Computed values

formula & space group & system & theory & remark & result \\
\hline
4H-SiC & P63mc & Be on Si's site next to Sc on Si's site, 4H polytype, charge -2, spin 1/2, on the hexagonal site of Si and the quasi-cubic site of Si, about Cs symmetry, nucleus: Si with 4 C at 1.86 to 1.89 Å, 4.5 Å from the atom with the most spin, mean of 2 alike & PBEsol on HSE06 geometries & - & net unpaired spin inside the atomic Voronoi polyhedron 0.008 electrons \\
a-In–Ga–Zn–O with cation ratio In:Ga:Zn = 1:4:1 & - & O atom (bonded to 2 Ga and 1 Zn; 3.84 Å from the defect) at an O vacancy holding one H (charge +1; as H on metal; the missing O was bonded to 1 In and 2 Ga; nearest metals Ga at 1.8 Å, Ga at 1.9 Å, In at 2.4 Å, Ga at 3.2 Å and Ga at 3.5 Å) & DFT-r2SCAN & not checked against measurements; a learned potential made the glass; without the cell's charged background, about 0.2 eV higher per unit of positive charge; with the core hole its sign may differ & ΔEB(O 1s, initial state) with respect to the pristine-film O average -0.17 eV; initial-state O 1s core-level binding energy shift relative to the same atom in the defect-free structure -0.01 eV \\
Ge dangling bond with three Ge back-bonds in the near-interface region of Ge(001) covered by HfO2 & - & 0.7 Å into the Ge from interface 2, the lower (001) face of Ge against HfO2, total charge 0, reaction: Ge-H → bare Ge + H in a nearby bond & DFT-HSE06 & one path at one site in one model; not checked against measurements & ETS − EIS 1.85 eV; activation energy for the reverse reaction, Ea,r 0.51 eV; energy of the final state relative to the initial state 1.33 eV \\
rutile GeO2 & P42/mnm & Tc on Ge's site, net spin 3 μB at charge 0 and 2 μB at charge -1 & HISS & such values missed their lab check & photon energy of vertical emission on electron capture at charge 0, if radiative 0.20 eV; vertical optical transition energy for electron ionization at q = -1 1.72 eV; vertical photoluminescence energy for hole capture at charge -1 3.32 eV; vertical optical transition energy for hole ionization at q = 0 4.84 eV \\
SiH2Cl2* → SiH2Cl* + Cl* step on Si-terminated Mo3Si(110) at a PF3 precoverage of 3.7 nm⁻² & - & simulation cell of 1.35 nm² in the surface plane & r2SCAN+rVV10//rev-vdW-DF2 & not checked against measurements; the layer rearranges into a higher form than its reference, and a lower one may exist; an adsorbed state may be short-lived & ΔrE for separately adsorbed species -0.20 eV \\
nickel monosilicide (NiSi) & Pnma & free-standing (100) nanofilm (thickness 1.28 nm), slab of 20 atomic layers cleaved to leave Si 0.87 Å above the underlying Ni plane on each face, upper face carrying an ordered array of 5.4 H adatoms per nm² & DFT-r2SCAN & - & separation of atomic planes 1 and 2 from the top after relaxation 0.846 Å; separation of atomic planes 2 and 3 from the top after relaxation 0.046 Å; separation of atomic planes 3 and 4 from the top after relaxation 0.830 Å \\
Si/Ti-terminated Ti5Si3(0001) with one Si atom 5.1 Å below the surface replaced by Cu & - & - & rev-vdW-DF2 & - & height of the copper atom over the uppermost atoms of the pristine surface -5.11 Å; off-site relaxation distance of copper 0.03 Å; Cu–Ti nearest-neighbour distance 2.58 Å; Cu–Si nearest-neighbour distance 2.92 Å; AIM atomic charge q_Cu -1.35 e; max. host atom displacement 0.06 Å \\
near-interface Ga dangling bond backed by three N, SiO2 on the polar faces of Al0.25Ga0.75N & - & 0.6 Å into the Al0.25Ga0.75N from interface 1, the metal face, (0001), of Al0.25Ga0.75N against SiO2, total charge 0, reaction: among the atoms of Ga-H + H2O, a step that breaks Ga-H, Ga-O and O-H and forms Al-O, Ga-O and H-H & RPBE & one path at one site in one model; a more direct path may be much lower; may include a change elsewhere in the stack; not checked against measurements & transition-state energy relative to the isolated neutral passivated site and gas-phase H2O 0.52 eV \\
Si0.5Ge0.5(100)-(2×1) with the dangling bond of every dimer atom saturated by one H & - & O atom (in C4H9O; bonded to C, and to Si of the surface) of reacted tBuOH (split into C4H9O (on Si) and H (on Ge)), 0.82 nm⁻² coverage & PBEsol ΔSCF on r2SCAN+rVV10 geometries & one random arrangement of the alloy; other products may be lower & BE(O 1s) relative to E_vac of the surface prior to adsorption (single-line experimental calibration) 536.20 eV \\
a-SiO2 capped with 2.1 trimethylsiloxy and 2.1 OH groups per nm² & - & C atom (in C11H20O2; bonded to 4 C; one of 2 alike) of reacted 2,2,6,6-tetramethyl-3,5-heptanedione (enol) (turned into C12H23O2 (with CH3 from the slab, on Si)), 0.69 nm⁻² coverage & r2SCAN ΔSCF on r2SCAN+rVV10 geometries & not checked against measurements; one small patch, and a learned potential made the glass; the surface is metastable, as it has a lower form; other products may be lower & core-level C 1s binding-energy shift (relative to C bonded to 4 C in gaseous Hthd, a mean over 2 such atoms) -1.32 eV; initial-state part of the C 1s shift (relative to C bonded to 4 C in gaseous Hthd, a mean over 2 such atoms) -0.60 eV; final-state (screening) part of the C 1s shift (relative to C bonded to 4 C in gaseous Hthd, a mean over 2 such atoms) -0.72 eV \\
H interstitial in amorphous In-Sc-O (In:Sc = 5:1) & - & - & HISS & a learned potential made the glass; not checked against measurements; only 4 of 12 sites gave a value; in r2SCAN it would probably ionise first at most sites & inter-site standard deviation of the lowest single-step barrier, metal-bound H to hydroxyl, charge -1 0.34 eV \\
the reaction AlH(CH3)2* → AlH(CH3)* + CH3* on Al-terminated Al3Ti(110) precovered with 10.0 Cl per nm² & - & 1.4 nm² cell & r2SCAN+rVV10//rev-vdW-DF2 & this method puts whole depositions too far uphill; the surface itself rearranges; an adsorbed state may be short-lived; the layer rearranges into a lower form than its reference; the layer has a lower arrangement that the search missed; may include a further rebuilding of the surface & ΔrE for separately adsorbed species 1.14 eV \\
a-In–Ga–Zn–O with cation ratio In:Ga:Zn = 5:1:6 & - & Zn atom (bonded to 4 O at 1.94 to 2.02 Å), quenched sample no. 5, free of defects & HSE06 on r2SCAN geometries & such values missed their lab check; a learned potential made the glass & ⁶⁷Zn NMR quadrupolar coupling parameter C_Q 22.7 MHz \\
alpha-Al2O3 & R-3c & Mg on Al's site next to Si on Al's site, charge -1, spin 1/2, about C1 symmetry, nucleus: Si with 3 O at 1.69 to 1.74 Å, part of the defect and with the most spin & DD-PBE0 on HSE06 geometries & this charge is never the stable one & net unpaired spin inside the atomic Voronoi polyhedron 0.524 electrons \\
tetragonal lead titanate & P4mm & manganese interstitial (Mn_i), chemical potentials referenced to the elemental phases & r2SCAN with HSE06 band edges & a lower state may be missing; not checked against measurements & formation energy with the Fermi level at midgap -0.44 eV; ground-state defect charge for EF − EV = Eg/2 3 e \\
Br at the Σ9 (114)[1-10] symmetric tilt grain boundary in bcc Mo & - & substituting on the most open Mo site, one solute atom per 0.84 nm² & DFT-r2SCAN & this method missed its lab check & E_seg vs. substitutional solute in bulk Mo (E_seg < 0: segregation favored) -1.84 eV \\